Simulation summary

a-In-Zn-O (cation ratio In:Zn = 1:3), Zn atom (bonded to 4 O; 3.80 Å from the defect) at interstitial H (charge +1; as a hydroxyl; nearest metals Zn at 2.5 Å, Zn at 2.5 Å, Zn at 2.6 Å, Zn at 2.6 Å and Zn at 2.6 Å)
functional: HSE06 on r²SCAN geometries
remark: such values missed their lab check; a learned potential made the glass; includes a lasting rearrangement of the glass
C_Q(⁶⁷Zn): -10.3 MHz

a-InGaZnO4 (cooling rate 3 K/ps), Zn atom (bonded to 4 O at 1.87 to 2.04 Å), quenched structure 3, no defects
functional: r²SCAN with semicore states
remark: such values missed their lab check; a learned potential made the glass
C_Q(⁶⁷Zn): -28.4 MHz

amorphous In-Zn oxide (In:Zn = 1:1), Zn atom (bonded to 4 O; 2.60 Å from the defect) at interstitial H (charge -1; as a hydroxyl; nearest metals In at 2.6 Å, Zn at 2.6 Å, In at 2.6 Å, Zn at 2.7 Å and In at 2.9 Å)
functional: LAK on r²SCAN geometries
remark: such values missed their lab check; a learned potential made the glass; it may ionize in a larger cell; metals trap two of the electrons, and in HSE06 such forms are almost never as stable as charge +1
C_Q(⁶⁷Zn): 14.7 MHz

amorphous In-Ga-Zn-O (In:Ga:Zn = 5:1:6), Zn atom (bonded to 4 O; 3.78 Å from the defect) at an O vacancy holding one H (charge -1; as H on metal; the missing O was bonded to 2 In and 2 Zn; nearest metals Zn at 1.9 Å, In at 2.1 Å, In at 2.1 Å, Zn at 2.5 Å and In at 3.2 Å)
functional: r2SCAN
remark: such values missed their lab check; a learned potential made the glass; it may ionize in a larger cell; metals trap two of the electrons, and in HSE06 such forms are almost never as stable as charge +1
C_Q(⁶⁷Zn): 22.7 MHz
quadrupole asymmetry parameter η: 0.10

amorphous In-Ga-Zn-O (In:Ga:Zn = 4:2:3), Zn atom (bonded to 4 O; 3.34 Å from the defect) at interstitial H (charge -1; as H on metal; nearest metals In at 1.9 Å, In at 2.1 Å, In at 3.0 Å, Zn at 3.3 Å and Ga at 3.6 Å)
functional: HSE06 on r²SCAN geometries
remark: such values missed their lab check; a learned potential made the glass; usually not the lowest form at this charge
C_Q(⁶⁷Zn): -35.2 MHz

amorphous In-Ga-Zn oxide (In:Ga:Zn = 2:1:2), Zn atom (bonded to 4 O at 1.89 to 1.99 Å), defect-free, quenched sample 4
functional: LAK on r²SCAN geometries
remark: such values missed their lab check; a learned potential made the glass
C_Q(⁶⁷Zn): 22.3 MHz

amorphous In-Ga-Zn oxide (In:Ga:Zn = 5:1:3), Zn atom (bonded to 4 O; to 5 O without the defect; 2.62 Å from the defect) at an O vacancy holding two H (charge +2; as one H on metal and a hydroxyl; the missing O was bonded to 3 In and 1 Zn; nearest metals In at 2.0 Å, In at 2.5 Å, In at 2.6 Å, Zn at 2.6 Å and In at 3.6 Å)
functional: LAK on r²SCAN geometries
remark: such values missed their lab check; a learned potential made the glass
C_Q(⁶⁷Zn): 46.9 MHz

amorphous In-Ga-Zn-O (In:Ga:Zn = 1:2:1), Zn atom (bonded to 4 O at 1.90 to 2.01 Å), quenched structure 1, no defects
functional: HSE06 on r²SCAN geometries
remark: such values missed their lab check; a learned potential made the glass
C_Q(⁶⁷Zn): 17.4 MHz